{"formula": "Na3BiS4", "sg": "I-43m, no. 217", "xc": "MACE-MPA-0 (machine-learned potential)", "lowest optical phonon at the zone centre (negative if imaginary) [cm⁻¹]": 52.32}
{"formula": "GaSeCl", "sg": "P21/m, no. 11", "xc": "PBEsol+D3(BJ)", "lowest optical phonon at the zone centre (negative if imaginary) [cm⁻¹]": 64.12}
{"formula": "CsLi2Sb", "sg": "R-3m, no. 166", "xc": "DFT (LDA)", "lowest optical phonon at the zone centre (negative if imaginary) [cm⁻¹]": 39.41}
{"formula": "CaCu2Al", "sg": "R-3m", "xc": "PET-OMAD-S (machine-learned potential)", "lowest optical phonon at the zone centre (negative if imaginary) [cm⁻¹]": 105.4}
{"formula": "CuSiO3", "sg": "Pmma", "case": "-0.5% biaxial strain in the (001) plane", "xc": "rVV10", "remark": "not the ground state", "lowest optical phonon at the zone centre (negative if imaginary) [cm⁻¹]": 49.05}
{"formula": "δ-AuSn", "xc": "DFT-PBEsol", "lowest optical phonon at the zone centre (negative if imaginary) [cm⁻¹]": 53.32}
{"formula": "Mg2SSe", "sg": "I-42d, no. 122", "case": "(001) plane strained biaxially by -1%", "xc": "DFT-PBEsol", "lowest optical phonon at the zone centre (negative if imaginary) [cm⁻¹]": 83.29, "mean lattice thermal conductivity at 300 K [W/(m K)]": 10.32, "lattice thermal conductivity across the c axis at 300 K [W/(m K)]": 10.25, "lattice thermal conductivity along the c axis at 300 K [W/(m K)]": 10.47, "mean lattice thermal conductivity at 300 K with a single isotope of each element [W/(m K)]": 10.76}
{"formula": "NbPd2", "sg": "Immm, no. 71", "case": "(100) plane strained biaxially by -1%", "xc": "DFT (r2SCAN)", "lowest optical phonon at the zone centre (negative if imaginary) [cm⁻¹]": 137.8}
{"formula": "ramsdellite titanium dioxide", "sg": "Pnma, no. 62", "case": "20 GPa", "xc": "DFT-PBEsol", "lowest optical phonon at the zone centre (negative if imaginary) [cm⁻¹]": 148.8}
{"formula": "Nb4Co3Ir", "sg": "I4/mmm", "case": "-4.5% uniaxial strain along [110]", "xc": "hybrid DFT (HSE06)", "lowest optical phonon at the zone centre (negative if imaginary) [cm⁻¹]": 17.12}
{"formula": "IBr", "sg": "P21/c", "case": "at 3 GPa", "xc": "rVV10", "lowest optical phonon at the zone centre (negative if imaginary) [cm⁻¹]": 27.00}
{"formula": "AgSn3", "sg": "P4/mmm, no. 123", "xc": "DFT (r2SCAN)", "lowest optical phonon at the zone centre (negative if imaginary) [cm⁻¹]": -41.77}
{"formula": "CaWS4", "sg": "I41/a, no. 88", "xc": "PET-MAD-S 1.6 (machine-learned potential)", "lowest optical phonon at the zone centre (negative if imaginary) [cm⁻¹]": 66.44}
{"formula": "PtAg3", "sg": "Pm-3m, no. 221", "case": "under uniaxial strain of +2% in the [111] direction", "xc": "EAM (force field)", "lowest optical phonon at the zone centre (negative if imaginary) [cm⁻¹]": 94.55}
{"formula": "In3As2", "sg": "P-3m1, no. 164", "xc": "SOGGA11", "lowest optical phonon at the zone centre (negative if imaginary) [cm⁻¹]": 65.31}
{"formula": "MgAg2Al2", "sg": "C2/m, no. 12", "case": "(001) plane strained biaxially by +1.2%", "xc": "PET-MAD-S 1.6 (machine-learned potential)", "lowest optical phonon at the zone centre (negative if imaginary) [cm⁻¹]": 72.86}
{"formula": "NbS", "sg": "I41md", "xc": "PET-MAD-S 1.6 (machine-learned potential)", "lowest optical phonon at the zone centre (negative if imaginary) [cm⁻¹]": 126.6}
{"formula": "Cu3AlS4", "sg": "I-42m, no. 121", "case": "under uniaxial strain of +0.75% in the [001] direction", "xc": "DFT-PBEsol", "lowest optical phonon at the zone centre (negative if imaginary) [cm⁻¹]": 93.66}
{"formula": "nickel orthosilicate spinel", "case": "(110) plane strained biaxially by +0.8%", "xc": "rigid-ion Morse (force field)", "lowest optical phonon at the zone centre (negative if imaginary) [cm⁻¹]": 153.2}
{"formula": "TiAu4", "sg": "I4/m", "xc": "DFT-PBEsol", "lowest optical phonon at the zone centre (negative if imaginary) [cm⁻¹]": 72.37}
{"formula": "Co3Si2", "sg": "R-3m, no. 166", "xc": "DFT (r2SCAN)", "lowest optical phonon at the zone centre (negative if imaginary) [cm⁻¹]": 134.9}
{"formula": "TiRu5", "sg": "Cmmm, no. 65", "xc": "DFT (r2SCAN)", "lowest optical phonon at the zone centre (negative if imaginary) [cm⁻¹]": 104.6}
{"formula": "CdRhNiHg", "sg": "F-43m", "case": "on the lattice of CdRhNiIn", "xc": "MACE-MPA-0 (machine-learned potential)", "lowest optical phonon at the zone centre (negative if imaginary) [cm⁻¹]": 122.0}
{"formula": "Li3PS4", "sg": "I-42m", "case": "on the lattice of Li3PSe4", "xc": "DFT (r2SCAN)", "lowest optical phonon at the zone centre (negative if imaginary) [cm⁻¹]": 98.30, "mean electronic relative permittivity": 3.584, "long-wavelength refractive index (mean over directions)": 1.893, "birefringence (extraordinary less ordinary index)": 0.031}